We ran DD-RSH-CAM on interstitial fluorine (F_{i}) in rock salt MgO (remark: the guest may have taken a host atom's site) and found that its r_min(F–Mg), charge state q = +1 is 2.09 Å.